formula  space group  case  method  formation energy [eV/atom]
Ga6 Gd1 O36 Y17  Cm, no. 8  -  r2SCAN  -3.37
P1 Pd1 Sb1  P213, no. 198  -  r2SCAN  -0.33
Cu1 O6 Se2  Cc, no. 9  -  r2SCAN+U+rVV10  -0.72
Hf7 N1  P63/mmc, no. 194  -  r2SCAN  -0.49
In5Te6  C2/m  -  r2SCAN+rVV10  -0.41
Ge4 Se9  Pca21, no. 29  -  HSE06+D3  -0.26
Cs1 Hf3 In12 Sc15 Se36  P2/m, no. 10  ISPIN = 1  r2SCAN+rVV10  -1.44
Bi1 S3 Sc1  Pnma, no. 62  -  HSE06+D3  -1.32
RbLiSn2  I41/acd  -  r2SCAN+rVV10  -0.30
Th5N6F2  R-3m  -  r2SCAN  -2.43
RbSbS3  Pca21  -  r2SCAN+rVV10  -0.66
Ni5OF8  P-1  -  r2SCAN+U  -2.09
zinc hexafluorosilicate  R-3, no. 148  -  r2SCAN+rVV10  -3.15
Cs4 F10 Zn3  Cmce, no. 64  -  r2SCAN  -2.82
Al1 C1 N1 Si1  Pmn21, no. 31  -  r2SCAN  -0.94
O5 Ru2  P42/mnm, no. 136  -  r2SCAN  -0.93